EAM (force field) gives Ti3Pt4 [I4/mmm] (on the lattice of Ti3Cu4) (remark: doubtful: it relaxed to a cell whose proportions differ from the given one's by over 8%; without LO-TO splitting) a highest phonon wavenumber at q = 0 (without LO–TO splitting) of 318 cm-1.

DFT (PBEsol) gives NbCoGa2 [P4/mmm] (remark: without LO-TO splitting) a highest phonon wavenumber at q = 0 (without LO–TO splitting) of 254 cm-1.

DFT (PBEsol) predicts that triclinic ZnCd2Al2S6 [#1] (cell parameters taken from ZnCd2Al2Se6) (remark: without LO-TO splitting) has a highest phonon wavenumber at q = 0 (without LO–TO splitting) of 394 cm-1.

PET-MAD-S 1.6 (machine-learned potential) predicts that Ti6PtIn [Pm-3] (remark: without LO-TO splitting) has a highest phonon wavenumber at q = 0 (without LO–TO splitting) of 281 cm-1.

SG4 predicts that cubic V2MoRh [#225] (remark: without LO-TO splitting) has a highest phonon wavenumber at q = 0 (without LO–TO splitting) of 238 cm-1.

r2SCAN meta-GGA gives CuAlSiSe4 [I-4] (remark: without LO-TO splitting) a highest phonon wavenumber at q = 0 (without LO–TO splitting) of 417 cm-1.

PET-OMAD-S (machine-learned potential) predicts that rhombohedral CdAl4P4Te [#160] (remark: without LO-TO splitting) has a highest phonon wavenumber at q = 0 (without LO–TO splitting) of 439 cm-1.

DFT (PBEsol) gives cubic Cu3PSe4 (copper selenophosphate) [#215] (remark: without LO-TO splitting) a highest phonon wavenumber at q = 0 (without LO–TO splitting) of 309 cm-1.

Stillinger-Weber (force field) predicts that monoclinic Cd3Zn3S2Te4 [#8] ((001) plane strained biaxially by +0.5%) (remark: without LO-TO splitting) has a highest phonon wavenumber at q = 0 (without LO–TO splitting) of 396 cm-1.

r2SCAN meta-GGA predicts that tetragonal NiSn4 [#139] ((001) plane strained biaxially by +1.2%) (remark: without LO-TO splitting) has a highest phonon wavenumber at q = 0 (without LO–TO splitting) of 163 cm-1.

DFT (PBEsol) predicts that Ti2MoSi6 [C222] (remark: without LO-TO splitting) has a highest phonon wavenumber at q = 0 (without LO–TO splitting) of 416 cm-1.

vdW-DF3-opt2 predicts that IrSb [P63/mmc] (remark: without LO-TO splitting) has a highest phonon wavenumber at q = 0 (without LO–TO splitting) of 172 cm-1.